{"compound": "KNaRu2O6", "space_group": "C2/c", "system": "Li substituting for Na, 16.7% Li", "method": "HSE06", "remark": "not the ground state", "calculated largest energy gap near the Fermi level [eV]": 2.299, "calculated HOMO-LUMO energy gap ΔE_HL [eV]": 2.299, "total spin moment per cell [μ_B]": 12, "maximum atom-resolved spin moment [μ_B]": 0.488}